Relaxed structures from a DFT study of acetic acid adsorbed on GaAs(100)-(2×2), ending in As dimers with one H each

They can include metastable forms and reference structures, such as a clean host or a free molecule. Learned potentials proposed many of the starting structures, and made any amorphous part.

A slab (As40C2Ga32H12O2), relaxed in r2SCAN+rVV10 with the first 36 atoms held:
88
Lattice="11.2952 0 0 0 11.2952 0 0 0 35" pbc="T T F"
H 3.93 3.989 5
H 10.189 4.482 5
H 9.578 9.637 5
H 4.541 10.13 5
As 6.582 0.918 6.049
As 1.889 1.906 6.049
As 0.935 6.565 6.049
As 7.537 7.554 6.049
As 3.645 3.647 6.444
As 10.473 4.824 6.444
As 9.293 9.295 6.444
As 4.826 10.472 6.444
Ga 2.819 0.202 7.573
Ga 5.653 2.621 7.573
Ga 0.199 2.83 7.589
Ga 2.625 5.642 7.589
Ga 8.466 5.85 7.573
Ga 0.005 8.269 7.573
Ga 5.846 8.477 7.589
Ga 8.273 11.289 7.589
As 9.883 1.412 8.899
As 7.059 4.236 8.864
As 4.236 7.059 8.899
As 1.412 9.883 8.864
As 4.236 1.412 9.125
As 9.883 7.059 9.125
As 1.412 4.236 9.158
As 7.059 9.883 9.158
Ga 0 0 10.434
Ga 5.648 0 10.434
Ga 2.824 2.824 10.434
Ga 8.471 2.824 10.434
Ga 0 5.648 10.434
Ga 5.648 5.648 10.434
Ga 2.824 8.471 10.434
Ga 8.471 8.471 10.434
As 4.285 4.195 11.839
As 9.833 4.278 11.838
As 9.934 9.841 11.84
As 4.185 9.924 11.841
As 1.454 1.362 11.852
As 7.017 1.463 11.853
As 7.1 7.01 11.851
As 1.372 7.108 11.855
Ga 8.498 0.01 13.113
Ga 11.273 2.819 13.114
Ga 2.851 5.655 13.121
Ga 5.62 8.459 13.117
Ga 5.654 2.857 13.398
Ga 8.463 5.617 13.396
Ga 0.001 8.496 13.399
Ga 2.822 11.271 13.398
As 1.411 4.236 14.442
As 7.061 9.882 14.431
As 9.877 1.424 14.484
As 4.253 7.041 14.495
As 4.232 1.422 14.864
As 7.056 4.241 14.906
As 9.88 7.053 14.862
As 1.414 9.883 14.902
Ga 5.862 11.247 16.047
Ga 11.27 0.248 16.088
Ga 8.498 2.615 16.11
Ga 2.583 2.865 16.076
Ga 0.235 5.612 16.07
Ga 5.631 5.866 16.146
Ga 2.852 8.223 16.088
Ga 8.23 8.498 16.056
As 10.48 3.646 17.232
As 3.631 4.83 17.238
As 4.822 9.298 17.211
As 9.305 10.45 17.202
As 7.562 0.879 17.567
As 0.927 1.911 17.63
As 1.887 6.564 17.626
As 6.572 7.582 17.628
O 6.938 4.146 18.409
H 4.51 9.666 18.644
H 9.605 10.113 18.645
H 10.163 3.991 18.67
H 3.924 4.478 18.679
H 7.397 2.184 19.53
C 6.951 4.02 19.619
H 6.171 5.94 20.103
O 7.233 2.865 20.226
C 6.681 5.118 20.598
H 7.638 5.483 20.98
H 6.111 4.746 21.447

A slab (As40C2Ga32H12O2), relaxed in r2SCAN+rVV10 with the first 36 atoms held:
88
Lattice="11.2952 0 0 0 11.2952 0 0 0 35" pbc="T T F"
H 3.93 3.989 5
H 10.189 4.482 5
H 9.578 9.637 5
H 4.541 10.13 5
As 6.582 0.918 6.049
As 1.889 1.906 6.049
As 0.935 6.565 6.049
As 7.537 7.554 6.049
As 3.645 3.647 6.444
As 10.473 4.824 6.444
As 9.293 9.295 6.444
As 4.826 10.472 6.444
Ga 2.819 0.202 7.573
Ga 5.653 2.621 7.573
Ga 0.199 2.83 7.589
Ga 2.625 5.642 7.589
Ga 8.466 5.85 7.573
Ga 0.005 8.269 7.573
Ga 5.846 8.477 7.589
Ga 8.273 11.289 7.589
As 9.883 1.412 8.899
As 7.059 4.236 8.864
As 4.236 7.059 8.899
As 1.412 9.883 8.864
As 4.236 1.412 9.125
As 9.883 7.059 9.125
As 1.412 4.236 9.158
As 7.059 9.883 9.158
Ga 0 0 10.434
Ga 5.648 0 10.434
Ga 2.824 2.824 10.434
Ga 8.471 2.824 10.434
Ga 0 5.648 10.434
Ga 5.648 5.648 10.434
Ga 2.824 8.471 10.434
Ga 8.471 8.471 10.434
As 4.287 4.194 11.84
As 9.833 4.277 11.841
As 9.932 9.842 11.839
As 4.185 9.925 11.838
As 1.453 1.362 11.851
As 7.02 1.461 11.855
As 7.101 7.01 11.853
As 1.37 7.111 11.853
Ga 8.498 0.007 13.121
Ga 11.267 2.812 13.116
Ga 2.85 5.657 13.114
Ga 5.624 8.466 13.114
Ga 5.649 2.848 13.399
Ga 8.47 5.623 13.398
Ga 0.006 8.505 13.399
Ga 2.815 11.264 13.396
As 1.413 4.234 14.431
As 7.057 9.883 14.441
As 9.9 1.393 14.495
As 4.229 7.071 14.484
As 4.232 1.405 14.861
As 7.061 4.236 14.902
As 9.88 7.069 14.865
As 1.408 9.888 14.907
Ga 0.216 5.599 16.048
Ga 11.277 0.218 16.147
Ga 8.499 2.575 16.087
Ga 2.583 2.85 16.056
Ga 5.622 5.895 16.088
Ga 2.85 8.262 16.111
Ga 8.229 8.512 16.075
Ga 5.881 11.259 16.068
As 10.469 3.65 17.212
As 3.658 4.801 17.202
As 4.831 9.294 17.232
As 9.275 10.479 17.236
As 7.532 0.917 17.624
As 0.925 1.934 17.628
As 1.916 6.526 17.567
As 6.573 7.559 17.63
O 1.239 9.766 18.418
H 10.157 4.017 18.645
H 3.957 4.463 18.645
H 4.514 9.64 18.668
H 9.564 10.127 18.677
H 1.74 7.816 19.542
C 1.212 9.629 19.627
H 0.58 0.318 20.081
O 1.535 8.486 20.236
C 0.811 10.689 20.603
H 11.239 10.346 21.171
H 1.617 10.851 21.32

A slab (As40C2Ga32H12O2), relaxed in r2SCAN+rVV10 with the first 36 atoms held:
88
Lattice="11.2952 0 0 0 11.2952 0 0 0 35" pbc="T T F"
H 3.93 3.989 5
H 10.189 4.482 5
H 9.578 9.637 5
H 4.541 10.13 5
As 6.582 0.918 6.049
As 1.889 1.906 6.049
As 0.935 6.565 6.049
As 7.537 7.554 6.049
As 3.645 3.647 6.444
As 10.473 4.824 6.444
As 9.293 9.295 6.444
As 4.826 10.472 6.444
Ga 2.819 0.202 7.573
Ga 5.653 2.621 7.573
Ga 0.199 2.83 7.589
Ga 2.625 5.642 7.589
Ga 8.466 5.85 7.573
Ga 0.005 8.269 7.573
Ga 5.846 8.477 7.589
Ga 8.273 11.289 7.589
As 9.883 1.412 8.899
As 7.059 4.236 8.864
As 4.236 7.059 8.899
As 1.412 9.883 8.864
As 4.236 1.412 9.125
As 9.883 7.059 9.125
As 1.412 4.236 9.158
As 7.059 9.883 9.158
Ga 0 0 10.434
Ga 5.648 0 10.434
Ga 2.824 2.824 10.434
Ga 8.471 2.824 10.434
Ga 0 5.648 10.434
Ga 5.648 5.648 10.434
Ga 2.824 8.471 10.434
Ga 8.471 8.471 10.434
As 4.285 4.195 11.839
As 9.832 4.278 11.838
As 9.934 9.841 11.84
As 4.185 9.924 11.841
As 1.453 1.362 11.852
As 7.017 1.463 11.853
As 7.1 7.01 11.852
As 1.372 7.109 11.855
Ga 8.498 0.01 13.113
Ga 11.272 2.819 13.114
Ga 2.851 5.655 13.121
Ga 5.62 8.459 13.117
Ga 5.654 2.857 13.398
Ga 8.463 5.617 13.397
Ga 0.001 8.496 13.4
Ga 2.822 11.271 13.398
As 1.41 4.237 14.441
As 7.06 9.882 14.431
As 9.877 1.424 14.484
As 4.253 7.041 14.496
As 4.233 1.422 14.864
As 7.057 4.24 14.907
As 9.88 7.053 14.863
As 1.414 9.883 14.903
Ga 5.864 11.248 16.047
Ga 11.27 0.248 16.088
Ga 8.499 2.615 16.111
Ga 2.582 2.865 16.073
Ga 0.234 5.612 16.071
Ga 5.631 5.866 16.147
Ga 2.853 8.223 16.089
Ga 8.23 8.499 16.056
As 10.48 3.646 17.234
As 3.631 4.829 17.236
As 4.823 9.299 17.212
As 9.305 10.451 17.203
As 7.563 0.88 17.568
As 0.928 1.912 17.629
As 1.888 6.563 17.627
As 6.572 7.582 17.627
O 6.925 4.148 18.424
H 4.512 9.667 18.645
H 9.604 10.113 18.646
H 10.162 3.989 18.671
H 3.921 4.473 18.676
H 7.33 2.172 19.543
C 6.843 3.998 19.629
H 6.369 6.019 20.104
O 7.112 2.84 20.237
C 6.422 5.054 20.6
H 5.441 4.791 21.002
H 7.114 5.087 21.442

A slab (As40C2Ga32H12O2), relaxed in r2SCAN+rVV10 with the first 36 atoms held:
88
Lattice="11.2952 0 0 0 11.2952 0 0 0 35" pbc="T T F"
H 3.93 3.989 5
H 10.189 4.482 5
H 9.578 9.637 5
H 4.541 10.13 5
As 6.582 0.918 6.049
As 1.889 1.906 6.049
As 0.935 6.565 6.049
As 7.537 7.554 6.049
As 3.645 3.647 6.444
As 10.473 4.824 6.444
As 9.293 9.295 6.444
As 4.826 10.472 6.444
Ga 2.819 0.202 7.573
Ga 5.653 2.621 7.573
Ga 0.199 2.83 7.589
Ga 2.625 5.642 7.589
Ga 8.466 5.85 7.573
Ga 0.005 8.269 7.573
Ga 5.846 8.477 7.589
Ga 8.273 11.289 7.589
As 9.883 1.412 8.899
As 7.059 4.236 8.864
As 4.236 7.059 8.899
As 1.412 9.883 8.864
As 4.236 1.412 9.125
As 9.883 7.059 9.125
As 1.412 4.236 9.158
As 7.059 9.883 9.158
Ga 0 0 10.434
Ga 5.648 0 10.434
Ga 2.824 2.824 10.434
Ga 8.471 2.824 10.434
Ga 0 5.648 10.434
Ga 5.648 5.648 10.434
Ga 2.824 8.471 10.434
Ga 8.471 8.471 10.434
As 4.285 4.195 11.839
As 9.833 4.278 11.838
As 9.934 9.841 11.84
As 4.185 9.924 11.84
As 1.454 1.362 11.852
As 7.018 1.463 11.853
As 7.101 7.009 11.852
As 1.372 7.108 11.855
Ga 8.498 0.01 13.114
Ga 11.273 2.819 13.114
Ga 2.85 5.654 13.12
Ga 5.62 8.46 13.116
Ga 5.654 2.857 13.398
Ga 8.464 5.617 13.397
Ga 0.001 8.496 13.4
Ga 2.822 11.271 13.398
As 1.412 4.236 14.443
As 7.061 9.882 14.431
As 9.877 1.425 14.484
As 4.252 7.042 14.494
As 4.232 1.422 14.864
As 7.057 4.24 14.907
As 9.881 7.053 14.864
As 1.413 9.883 14.902
Ga 5.862 11.246 16.046
Ga 11.27 0.248 16.087
Ga 8.498 2.615 16.112
Ga 2.584 2.865 16.076
Ga 0.235 5.611 16.071
Ga 5.63 5.867 16.143
Ga 2.852 8.223 16.088
Ga 8.23 8.498 16.057
As 10.481 3.645 17.234
As 3.634 4.829 17.238
As 4.821 9.299 17.21
As 9.304 10.452 17.202
As 7.56 0.878 17.566
As 0.928 1.911 17.63
As 1.889 6.562 17.627
As 6.57 7.581 17.626
O 6.996 4.173 18.433
H 4.51 9.667 18.643
H 9.604 10.115 18.646
H 10.166 3.989 18.672
H 3.933 4.48 18.677
H 7.453 2.192 19.525
C 7.053 4.038 19.641
H 6.566 6.052 20.134
O 7.336 2.874 20.229
C 6.82 5.126 20.641
H 7.72 5.263 21.242
H 6.023 4.829 21.324
